Calculated properties

Task: estimate the GGA-PBE result for LaAsTe (Pnma).
Answer: density 6.55 g/cc, E_hull (compound itself excluded from the hull) -57 meV per atom and E_coh 4.51 eV/atom

Q: What does r2SCAN+U give for sodium ferrite (NaFeO2) (I-42d, tetragonal)?
A: The density is 3.42 g/cc.
Experimentally, NaFeO2 (phase not stated) has a density of 4.05 g/cm³.

Task: estimate the r²SCAN result for LiTiAl2 (P4/mmm).
Answer: density 2.92 g/cc, E_hull (compound itself excluded from the hull) 55 meV per atom, E_coh 3.66 eV/atom and density of states at the Fermi level 0.48 per eV per atom

Task: estimate the r2SCAN+rVV10 result for InP (P42/mnm).
Answer: density 4.51 g/cc and E_coh 3.37 eV/atom
In the lab, InP (F-43m) shows a density of 4.81 g/cm³ and a cohesive energy of 630 kJ/mol (heats of formation).

Task: estimate the r²SCAN result for rock-salt YSb (Fm-3m).
Answer: density 5.85 g/cc, E_hull (compound itself excluded from the hull) -307 meV per atom, E_coh 4.73 eV/atom and density of states at the Fermi level 0.11 per eV per atom
Experiment gives it a density of 5.97 g/cm³ (298 K) and a cohesive energy of 911 kJ/mol, or 4.72 eV per atom (heats of formation).

Q: What does GGA-PBE give for Tl2SnF6 (P-3m1, trigonal)?
A: The density is 6.42 g/cc, the E_hull (compound itself excluded from the hull) is -93 meV per atom and the E_coh is 3.82 eV/atom.

Q: What does r²SCAN give for Cd(CN)2 (C2/m, monoclinic)?
A: The density is 3.02 g/cc, the E_hull (compound itself excluded from the hull) is 479 meV per atom and the E_coh is 4.71 eV/atom.
As measured, Cd(CN)2 (Pn-3m) has a density of 2.226 g/cm³ (298 K).

Q: What does r²SCAN give for Pr6O8(O2) (P1)?
A: The density is 6.63 g/cc and the E_hull (compound itself excluded from the hull) is 55 meV per atom.

Task: estimate the r²SCAN result for NiCrO3 (R-3, rhombohedral).
Answer: density 5.62 g/cc

Q: What does GGA-PBE give for EuNi2Si2 (I4/mmm, tetragonal)?
A: The density is 6.86 g/cc, the E_coh is 4.82 eV/atom and the density of states at the Fermi level is 1.04 per eV per atom.

Q: What does r2SCAN+rVV10 give for rock-salt RbBr (Fm-3m)?
A: The density is 3.42 g/cc and the E_coh is 3.14 eV/atom.
Experiment gives RbBr (Fm-3m) a density of 3.35 g/cm³ (face-centred cubic) and a cohesive energy of 3.05 eV per atom.

Task: estimate the GGA-PBE result for LaCuO2 (Pnnm, orthorhombic).
Answer: density 6.04 g/cc, E_hull (compound itself excluded from the hull) 88 meV per atom and E_coh 5.73 eV/atom

Task: estimate the r²SCAN result for KCuTe (P-6m2, hexagonal).
Answer: density 4.42 g/cc, E_hull (compound itself excluded from the hull) 7 meV per atom and E_coh 3.04 eV/atom

Q: What does r²SCAN give for dipotassium diselenide (KSe) (P-62m, hexagonal)?
A: The density is 2.82 g/cc, the E_hull (compound itself excluded from the hull) is -35 meV per atom and the E_coh is 2.81 eV/atom.

Task: estimate the r²SCAN result for MoTcFeB2 (Cmmm, orthorhombic).
Answer: density 8.74 g/cc, E_hull (compound itself excluded from the hull) -4 meV per atom, E_coh 6.19 eV/atom and density of states at the Fermi level 0.38 per eV per atom

Task: estimate the r²SCAN result for Ba2LuBiO6 (R-3).
Answer: density 8.09 g/cc, E_hull (compound itself excluded from the hull) -115 meV per atom and E_coh 5.45 eV/atom